compound & symmetry & system & functional & remark & density of states within about 0.2 eV of the Fermi energy [states/eV per atom] \\
\hline
tetragonal tungsten disilicide & No. 139 & - & PBEsol & - & 0.084 \\
HfZrC2 & P4/mmm & - & rev-vdW-DF2 & - & 0.136 \\
Si$_2$CGe (11$\bar{2}$0) & No. 160 & 6.8 Å film & PBEsol & - & 0.201 \\
Ta$_3$Ge$_5$Si (001) & No. 5 & 13.5 Å film & PBEsol & - & 0.543 \\
Zr$_3$N$_2$ (0001) & No. 167 & 10.4 Å film & PBE & - & 0.743 \\
PdTe2 & - & (10-10) film, about 11 Å thick & WC & doubtful & 0.331 \\
ordered Si$_{0.5}$Sn$_{0.5}$ & No. 8 & - & PBEsol & - & 0.075 \\
Ti & Fm-3m & (001) surface, 12.3 Å film & PBE & - & 2.128 \\